Relaxed structures from a DFT study of cleavage through a sheet of Pt on Co sites in the (0001) plane of Co (P63/mmc); 4.78 Pt per nm² or 1 per 4 primitive cells of the plane, neutral cell, cut between atomic planes 1.98 Å apart

They can include metastable forms, forms that only their symmetry keeps from distorting, and reference structures, such as a clean host or a free molecule. Many lattices were held, and may come from another functional. Learned potentials proposed many of the starting structures, and made any amorphous part.

A slab (31 Co and 1 Pt atoms, net moment 50.4 μB), relaxed in PBEsol with the first 8 atoms held:
32
Lattice="4.9146 0 0 2.4573 4.2562 0 0 0 26.4" pbc="T T F"
Co 1.228 0.709 12.203
Co 3.686 0.709 12.203
Co 2.457 2.837 12.203
Co 4.914 2.837 12.203
Co 2.457 1.419 14.188
Co 4.914 1.419 14.188
Co 3.686 3.547 14.188
Co 6.143 3.547 14.188
Co 2.457 1.419 6.289
Co 4.914 1.419 6.289
Co 3.686 3.547 6.29
Co 6.143 3.547 6.289
Co 1.228 0.709 8.218
Co 3.686 0.709 8.219
Co 2.457 2.837 8.218
Co 4.914 2.837 8.218
Co 2.457 1.418 10.231
Co 4.914 1.418 10.231
Co 3.686 3.547 10.231
Co 6.143 3.547 10.231
Co 1.228 0.712 16.168
Co 3.686 0.709 16.151
Co 2.454 2.836 16.168
Co 4.917 2.836 16.168
Co 2.454 1.42 18.159
Co 4.917 1.42 18.159
Co 3.686 3.547 18.165
Co 6.143 3.543 18.159
Co 1.228 0.711 20.114
Co 2.456 2.836 20.114
Co 4.916 2.836 20.114
Pt 3.686 0.709 20.296

A periodic cell of the crystal with a sheet of the guest (Co31Pt, net moment 49.4 μB), relaxed in PBEsol with its height free:
{"group": "P-6m2", "cell": {"a": 4.915, "c": 16.002}, "sites": [["Co", "1c", "1/3", "2/3", 0], ["Co", "2h", "1/3", "2/3", 0.2478], ["Co", "2i", "2/3", "1/3", 0.1237], ["Co", "2i", "2/3", "1/3", 0.3736], ["Co", "3j", 0.3336, 0.1668, 0], ["Co", "3k", 0.3314, 0.1657, 0.5], ["Co", "6n", 0.1644, 0.3288, 0.3709], ["Co", "6n", 0.1666, 0.3331, 0.1239], ["Co", "6n", 0.3341, 0.167, 0.2482], ["Pt", "1d", "1/3", "2/3", 0.5]]}
